First-principles data

Compound & Space group & System & Functional & Theoretical band gap Eg [eV] \\
\hline
Fe3La4O10 & I4/mmm & - & DFT-PBEsol & 0.00 \\
ordered MoS0.5SeTe0.5 & Pm & -1% axial strain in the [010] direction & GW (G0W0@PBE) & 1.00 \\
α-quartz-type carbon dioxide & - & under 5 GPa & HSE06@PBE & 8.64 \\
PbGe4Se3Te2 & R3m & (0001)-plane biaxial strain: +2.4% & HSEsol & 0.96 \\